Computed values

* hcp titanium, -2.4% biaxial strain parallel to (0001), zero out-of-plane strain: MEAM (force field) (remark: without LO-TO splitting) highest phonon wavenumber at q = 0 (without LO–TO splitting) 274 1/cm
* hexagonal TiMoN2 [P63/mmc]: PBEsol bulk modulus K 332 GPa
* cubic Li8Se3O [Pm-3m]: PBE theoretical band-gap energy 2.4 eV
* hexagonal Ti2InC [P63/mmc], biaxial ε∥ = -1%, (0001) plane: PET-OMat-S (machine-learned potential) strain energy Es 3.082 meV atom⁻¹, mean in-plane normal stress in the tension-positive convention -3.342 GPa